Calculated properties

Within RPBE//rev-vdW-DF2, the reaction Al(Me-amd)(CH3)* → Al(CH3)* + Me-amd* on Rh(111) (Me-amd: N,N'-dimethylacetamidinate) is found to have an activation barrier from the adsorbed reactant of 0.18 eV. Within r²SCAN+rVV10//rev-vdW-DF2, Mo(NH)F* → Mo(HF)N* on the Mo/N-terminated β-Mo2N(001) surface (remark: the same calculation in rev-vdW-DF2 missed its lab check; the barrier may be far too high, as the path may not begin at the reactant's lowest pose) is found to have an activation barrier from the adsorbed reactant of 2.48 eV. the reaction Ti(CH3CH(CH3)O)2* → Ti(CH3CH(CH3)O)(CH3C(CH3)O)* + H* on Si-terminated C49-TiSi2(021) (axes a < c < b) was studied in rev-vdW-DF2 (remark: this method missed its lab check; the surface itself rearranges; the barrier may be too low, as DFT didn't follow the whole path; the saddle is mainly another motion than the bond's breaking), where its activation barrier from the adsorbed reactant equals 1.15 eV. Within rev-vdW-DF2, the elementary step NH3* → NH2* + H* on NH-covered Ru(0001) with 9.8 preadsorbed NH per nm² (slab cell with a surface area of 1.02 nm²) (remark: this method missed its lab check on clean surfaces' barriers; the layer rearranges into a higher form than its reference, and a lower one may exist) is found to have an activation barrier from the adsorbed reactant of 1.24 eV, a reverse activation barrier from the separately adsorbed products of 0.87 eV, an energy of the transition state relative to the gas-phase reactant of 0.73 eV and an energy of the transition state less that on the clean surface, both relative to the gas of 0.71 eV. the reaction CH3C(C)CH3* → CH3C(C)CH2* + H* on Mo(110) was studied in rev-vdW-DF2 (remark: this method missed its lab check), where its activation barrier from the adsorbed reactant equals 0.41 eV. the dissociation of adsorbed CHOH into adsorbed CH and OH on Si-terminated ZrSi2(021) (lattice parameters c < a < b) was studied in optB88-vdW//rev-vdW-DF2 (remark: the same calculation in rev-vdW-DF2 missed its lab check), where its activation barrier from the adsorbed reactant equals 0.74 eV. Within RPBE//rev-vdW-DF2, the surface reaction CH2CO(a) → CH2(a) + CO(a) over Ni-terminated Ni2Si(100) (δ phase, axes b < a < c) is found to have an activation barrier from the adsorbed reactant of 0.06 eV and an energy of the transition state relative to the gas-phase reactant of -0.61 eV. the reaction Ni(CH2CHCH2)(Cp)* → Ni(CH2CHCH)(Cp)* + H* on Ni/Si-terminated NiSi(111) was studied in RPBE//rev-vdW-DF2, where its activation barrier from the adsorbed reactant equals 1.43 eV and its energy of the transition state relative to the gas-phase reactant equals 0.86 eV. the formation of SiI2N(C(CH3)(NCH(CH3)2))(CH(CH3)2)* and I* from SiI3N(C(CH3)(NCH(CH3)2))(CH(CH3)2)* on the CoSi2(111) surface terminated by Si atoms was studied in optB88-vdW//rev-vdW-DF2 (remark: the same calculation in rev-vdW-DF2 missed its lab check; a lower, chelated state may have been missed), where its activation barrier from the adsorbed reactant equals 0.36 eV. the reaction SiHN(CH3)2* → SiN(CH3)2* + H* on Si-terminated hexagonal MoSi2(10-11) was studied in RPBE//rev-vdW-DF2, where its activation barrier from the adsorbed reactant equals 0.85 eV. CCHCHCCCH2CC(ads) → CCHCHCCCHCC(ads) + H(ads) on the Ir(211) surface was studied in optB88-vdW//rev-vdW-DF2 (remark: the same calculation in rev-vdW-DF2 missed its lab check), where its activation barrier from the adsorbed reactant equals 1.14 eV. the bond scission of adsorbed CH2CH that gives CH2* and CH* on the Si-terminated (111) surface of NiSi2 was studied in RPBE//rev-vdW-DF2, where its activation barrier from the adsorbed reactant equals 2.17 eV.